Computed values

Within PBE+U linear response, VO in C2/m (transition: Néel) is found to have a θCW (linear response) of -1547 K, a spin-wave bandwidth (linear response) of 291 meV and a magnon velocity from linear response of 85.0 km/s.
Within HSE06, trigonal RbScHf2O6 in P-3m1 is found to have a computed electronic band gap of 5.30 eV.
Within r2SCAN+U, monoclinic FeVF8 in C2/m is found to have a V/N of 15.1 Å3/atom.
Within r2SCAN+rVV10, orthorhombic MnFeTe2 in Pna2_1 is found to have a maximum local moment m_max of 4.30 Bohr magnetons, a saturation magnetic polarisation Js of 0.10 T and a magnetic energy difference ΔE = E_other − EFM (lowest-energy other order) of -154 meV per magnetic atom.
tetragonal CsHgCl2F in I4/mcm was studied in r2SCAN+rVV10, where its mass density equals 5.35 g cm⁻³, its energy relative to the most stable decomposition products equals 30 meV per atom and its atomization energy per atom equals 2.73 eV/atom.
Within r²SCAN, cubic Tl2SrO4 in Fd-3m is found to have a mass density of 7.99 g cm⁻³, an energy relative to the most stable decomposition products of 54 meV per atom and an atomization energy per atom of 3.91 eV/atom.
rhombohedral SnP2S6 in R3 was studied in r²SCAN, where its mass density equals 2.87 g cm⁻³, its energy relative to the most stable decomposition products equals -39 meV per atom and its atomization energy per atom equals 3.45 eV/atom.
cubic Rb2AgBiBr6 in Fm-3m was studied in HSE06, where its V/N equals 36.5 Å3/atom.
Li2YbO2 in P-3m1 was studied in r²SCAN, where its mass density equals 6.91 g cm⁻³, its energy relative to the most stable decomposition products equals 66 meV per atom and its atomization energy per atom equals 4.57 eV/atom.
Within HSE06, LuOI in Pmmn is found to have a computed direct band gap of 4.76 eV.
Within PBE, monoclinic YCu3BeS4 in Pc is found to have an enthalpy of formation of -0.84 eV/atom.
tetragonal LaTaO4 in I4_1/amd was studied in r²SCAN, where its enthalpy of formation equals -3.43 eV/atom.